Calculated properties

[PBEsol] Fe6Co2Pt3Ni (Amm2), +1.5% biaxial strain in the (100) plane: density of states N(E) averaged over approximately E_F ± 0.4 eV = 1.007 states/eV per atom, spin polarisation near the Fermi level = -34.18 %, maximum local spin moment = 2.768 μB, average in-plane normal stress (+ tensile, − compressive) = 2.576 GPa
[r2SCAN] Cd2HfTiO6 (R3), +3% uniaxial strain along [0001]: CBM effective mass = 0.82 m_e
[r2SCAN] CaBNO5 (P3_121): CBM effective mass = 1.55 m_e
[r2SCAN] HfSc2Pt2Ag3 (Amm2), at 5 GPa: maximum first-shell Hf–neighbour separation r_max = 2.695 angstrom, volume change = -3.845 %